Simulation summary

rutile SnO2 (P42/mnm), Ta on Sn's site, charge +1
functional: r2SCAN + T-matrix
remark: not checked against measurements; the defect's scattering is probably a little low; a charged defect's resonance can depend on the cell's size
lowest resonant phonon-scattering frequency (sharp or broad, from the scattering phase shifts): 2.5 THz

bare θ-TaN(0001), ending in Ta, ordered monolayer of the thiol C18H38S (R-SH → RS* + ½ H2, R = octadecyl), 5.38 molecules/nm², 2 per cell
functional: r2SCAN+rVV10 on rev-vdW-DF2 geometries
remark: this kind of calculation missed its lab check; such changes were mostly too negative
change in work function on coating: -2.71 eV

ferroelectric Pca21-phase HfO₂ with uncompensated V_O (3.12% of O sites), (111) film, +2% biaxial strain, Hf₃₂O₆₂ supercell, uniform switching with polar and spacer layers exchanging roles
functional: r2SCAN+rVV10
remark: not checked against measurements
energy of the reversed state relative to the start, with the dopants left in place: 16.8 meV per formula unit
spontaneous polarization (half the charge switched along c): 49.1 μC/cm²
spontaneous polarization (normal to the film): 28.1 μC/cm²

organosilicate glass (SiCOH) with 25% of its bridges as Si-CH₂-Si (Si₃₂C₁₆O₄₈H₃₂ model), reaction Si-C + CH3OH → Si-OCH3 + H-C of one molecule with one Si-C bond, representative scissile bond of 1.85 Å, attacked Si center bearing 2 O and 2 C, departing C bearing 2 H and 2 Si, angled 109°, 109° and 110° from that bond
functional: PBE0-D3(BJ) on r2SCAN+rVV10 geometries
remark: the glass is a bond-switching model
calculated gap of the cell at Γ (before the molecule comes): 7.13 eV
calculated gap of the cell at Γ (with the molecule beside it, before it reacts): 7.22 eV
calculated gap of the cell at Γ (at the transition state): 7.10 eV
calculated gap of the cell at Γ (in the product): 7.17 eV

3C-SiC (No. 216), V_{C}, total spin moment of 0 μB in the +2 charge state and 1 μB in the +1 charge state
functional: DD-r2SCAN
remark: such values missed their lab check
vertical emission energy if radiative (electron capture at charge +2): 0.22 eV
vertical photoionization energy (electron release from charge +1): 1.38 eV
vertical emission energy if radiative (hole capture at charge +1): 1.22 eV
vertical photoionization energy (hole release from charge +2): 2.39 eV

polar orthorhombic (Pca21) Hf0.5Zr0.5O2 with Mg on 3.12% of the cation sites, compensating vacancies on 1.56% of the O sites and uncompensated vacancies on 1.56% of the O sites, stress-free, one quasi-random Zr16Hf15MgO62 cell, uniform polarization reversal through the tetragonal structure
functional: r2SCAN+rVV10
volume per cation site (at the transition state): 33.47 Å³
calculated band gap (at the transition state): 1.66 eV

α-Al₂O₃, (Ga_{Al} + Ga_{Al}) complex, charge -1, spin 1/2, about C1 symmetry, nucleus: Ga with 6 O at 1.86 to 2.12 Å, part of the defect, 2.85 Å from the atom with the most spin
functional: DFT-HSE06
remark: this charge is never the stable one; the isotropic part lacks core polarization
isotropic ⁶⁹Ga hyperfine coupling a: 28.5 MHz
axial ⁶⁹Ga hyperfine coupling b (A∥ = a + 2b): -0.23 MHz

antiparallel bilayer of CdI2-type ZnCl2 on GaS in AbbA CbA stacking, atomic planes listed from the bottom, A/B/C for anions, layers strained to share one in-plane unit cell
functional: rev-vdW-DF2
remark: not checked against measurements
energy relative to AbbA BaC stacking: -0.67 meV per unit cell
interlayer spacing between the facing atomic planes: 3.109 Å
electrostatic potential step (vacuum above minus below): 83.1 mV
interlayer shear mode of rigid layers: 16.6 cm-1
interlayer breathing mode of rigid layers: 32.4 cm-1

amorphous Ga-Zn-O with Ga:Zn = 1:5, O atom (bonded to 1 Ga and 3 Zn; 3.22 Å from the defect) at interstitial H (charge +1; as a hydroxyl; nearest metals Zn at 2.5 Å, Zn at 2.5 Å, Zn at 2.6 Å, Zn at 2.8 Å and Zn at 2.9 Å)
functional: LAK on r2SCAN geometries
remark: such values missed their lab check; a learned potential made the glass; includes a lasting rearrangement of the glass
quadrupole coupling C_Q of ¹⁷O: 1.72 MHz

alpha-quartz SiO₂ (No. 154), (Sn_{Si} + S_{O}) complex, charge +1, spin 1/2, about C1 symmetry, nucleus: Si with 3 O at 1.58 to 1.59 Å and 1 S at 2.17 Å, 2.17 Å from the atom with the most spin
functional: PBEsol on HSE06 geometries
remark: the isotropic part lacks core polarization
isotropic ²⁹Si hyperfine coupling a: 18.6 MHz
axial ²⁹Si hyperfine coupling b (A∥ = a + 2b): 0.38 MHz

W on Ga's site with added H near the interface of amorphous Al2O3 on β-Ga2O3(-201), at a depth of 7.0 Å inside the β-Ga₂O₃, measured from interface 1
functional: DFT-HSE06
remark: one site in one model; the passivant doesn't stay bonded at the defect; its depth differs with its charge; not checked against measurements
transition level above valence band of β-Ga2O3 (+4/+3): 1.68 eV
transition level above valence band of β-Ga2O3 (+3/+2): 2.56 eV
transition level above valence band of β-Ga2O3 (+2/+1): 3.58 eV

Co (No. 194), freestanding 1.7 nm thick membrane with (101̄0) surface orientation, made, 16-atomic-layer slab, Co-terminated on both sides with an unrelaxed first interlayer spacing of 0.71 Å
functional: DFT-PBEsol
relaxed interlayer spacing (layers 1 and 2 from the top): 0.617 Å
relaxed interlayer spacing (layers 2 and 3 from the top): 1.433 Å
relaxed interlayer spacing (layers 3 and 4 from the top): 0.698 Å

corundum-type Ga₂O₃, Zn_{Ga}, charge state +1, 2 unpaired electrons, free-carrier scattering neglected, defect concentration 1 × 10²⁰ cm⁻³
functional: PBEsol (partly with r2SCAN force constants) + T-matrix and Boltzmann transport
remark: the same calculation in r2SCAN missed its lab check on dopants that give free carriers; the defect's scattering is probably a little low; leaves out scattering by the defect's spin or reorientation; the change in the bonds probably reaches beyond the atoms calculated; sensitive to a small gap between the defect's levels
mean phonon-defect scattering rate from the force-constant change alone (1.5 THz): 1.5 ns⁻¹
mean phonon-defect scattering rate from the force-constant change alone (2 THz): 4.8 ns⁻¹
mean phonon-defect scattering rate from the force-constant change alone (3 THz): 51 ns⁻¹
mean phonon-defect scattering rate from the force-constant change alone (4 THz): 60 ns⁻¹
mean phonon-defect scattering rate from the force-constant change alone (6 THz): 55 ns⁻¹
mean phonon-defect scattering rate from the force-constant change alone (8 THz): 120 ns⁻¹

gas-phase dissociative electron attachment e⁻ + TiCl3(OEt) → TiCl3 + OEt⁻
functional: CCSD(T)//ωB97X-D3(BJ)
remark: not checked against measurements; some of this molecule's thresholds have a large triples correction
thermochemical threshold energy at 0 K: 2.70 eV

low-density amorphous InGaZnO₄ (5.24 g/cm³), O atom (bonded to 2 In and 1 Ga; to 2 In and 2 Ga without the defect; 3.21 Å from the defect) at interstitial H (charge +1; as a hydroxyl; nearest metals Ga at 2.4 Å, Ga at 2.6 Å, In at 2.8 Å, In at 3.1 Å and Zn at 3.3 Å)
functional: DFT-r2SCAN
remark: such values missed their lab check; a learned potential made the glass; includes a lasting rearrangement of the glass
quadrupole coupling C_Q of ¹⁷O: -1.85 MHz
field-gradient asymmetry η: 0.53

reaction Co(iPr-amd)2(g) + 2 SiH3N(CH3)2(g) → CoSi2(s) + 4 CH2CNCCH(g) + 2 CH3NCH2(g) + 15 H2(g), iPr-amd: N,N'-diisopropylacetamidinate
functional: ωB97M(2) with measured sublimation enthalpies and rev-vdW-DF2's formation energy of the solid
remark: the same calculation in ωB97M-V missed its lab check
reaction enthalpy at 298 K: 23.13 eV